DFT results

monoclinic K<sub>2</sub>NpI<sub>4</sub>Cl<sub>2</sub> [C2/m]; r2SCAN+rVV10; net moment 0.0 μB/atom
YScFe4 [F-43m]; r²SCAN; net moment 1.2 μB/atom
rhombohedral Mn<sub>3</sub>Sb(PO<sub>4</sub>)<sub>6</sub> [R3]; r2SCAN+U; net moment 0.1 μB/atom
tetragonal MnPd<sub>3</sub>Au<sub>12</sub> [P4/mmm]; r²SCAN; net moment 0.0 μB/atom
Ta2NbTe4Se2 [P3m1]; r2SCAN+rVV10; net moment 0.0 μB/atom
orthorhombic Sc<sub>5</sub>Si<sub>2</sub>Se<sub>2</sub> [Cmce]; r²SCAN; net moment 0.2 μB/atom
rhombohedral VI<sub>2</sub> [R-3m]; r2SCAN+U+rVV10; net moment 0.0 μB/atom
monoclinic Ca<sub>6</sub>P<sub>2</sub>N [P2<sub>1</sub>/c]; r2SCAN+rVV10; net moment 0.1 μB/atom
rhombohedral FeV<sub>3</sub>S<sub>6</sub> [R-3]; r²SCAN; net moment 0.1 μB/atom
tetragonal YScP [I4/mmm]; r²SCAN; net moment 0.4 μB/atom
rhombohedral Zr<sub>3</sub>Co<sub>8</sub>Ni [R3m]; r²SCAN; net moment 0.9 μB/atom
rhombohedral Ba<sub>3</sub>FeRhO<sub>6</sub> [R-3c]; r2SCAN+U; net moment 0.0 μB/atom